the reactant complex of the gas-phase reaction WCl5 + Si(OCH3)(OSiH3)3 → W(OSi(OSiH3)3)Cl4 + CH3Cl (doublet; second reactant: a molecular model of a methoxy group; surface modeled: silica) was studied in r2SCAN-D4//ωB97X-D3(BJ) (remark: not checked against measurements; strong spin-orbit coupling is left out), where its enthalpy at 298 K relative to the separated reactants equals -68.4 kJ/mol. An O atom (bonded to 1 In and 3 Zn; 2.47 Å from the defect) at interstitial H (charge +1; as a hydroxyl; nearest metals Zn at 2.4 Å, Zn at 2.5 Å, Zn at 2.5 Å, Zn at 2.6 Å and Zn at 2.7 Å) in indium zinc oxide (amorphous, 1 In per 5 Zn) was studied in HSE06 on r2SCAN geometries (remark: such values missed their lab check; a learned potential made the glass; includes a lasting rearrangement of the glass), where its quadrupole coupling C_Q of ¹⁷O equals 1.42 MHz. Within harmonic transition-state theory on optB88-vdW//rev-vdW-DF2, the reaction Mo(N(CH3)2)3* → Mo(N(CH3)2)2* + N(CH3)2* on Mo(321) (remark: the same calculation in rev-vdW-DF2 missed its lab check on barriers) is found to have a log10 of the forward rate constant in s⁻¹ (200 °C) of 12.7, a log10 of the forward rate constant in s⁻¹ (300 °C) of 12.7, a log10 of the forward rate constant in s⁻¹ (400 °C) of 12.7 and a log10 of the backward rate constant in s⁻¹ (300 °C, per site at unit coverages) of 0.0. Within HSE06 on r2SCAN geometries, the antiphase boundary with (110) as its boundary plane in SiC [F-43m] (laterally shifted from the ideal geometry, p = 10×10²⁰ cm⁻³) (remark: not checked against measurements; the cell has little or no gap) is found to have a fault energy of 1861 mJ/m².